formula; space group; system; theory; remark; theoretical bandgap [eV]
Cd₂Zr₃O₈; C2/m; -2.4% uniaxial strain along [001]; DFT-r2SCAN; -; 3.9
Co₂HfGa; P4/mmm; -3% biaxial strain in the (001) plane; DFT-HSE06; -; 0.0
Li₇TaO₆; R3; -1.2% uniaxial strain along [0001]; GW (G0W0 from PBE); -; 6.7
Y2Au2Sn; Immm; on the lattice of Y2Pt2Sn; DFT-HSE06; -; 0.0
SrCuBiF; P4/nmm; -; DFT (LDA); -; 0.0
CaMgAu2; P4/mmm; +1.2% shear strain between [100] and [001]; WC; -; 0.0
YScIn₂N₄; C2/m; -; DFT-HSE06; -; 3.0
BaCaZnSb₂; Cmc2₁; -; DFT-PBEsol; doubtful: the gap is so narrow that the bands may be crossed or inverted; 0.0